With LDA, we obtain for In2PSb (I-42d) (remark: doubtful: the gap is so narrow that the bands may be crossed or inverted) a computed band gap of 0.09 eV.